Task: estimate the r²SCAN result for OsZn₁₅Sn₁₆As₂₄N₈(211) surface in P1, No. 1.
Answer: surface energy σ 0.69 J m⁻²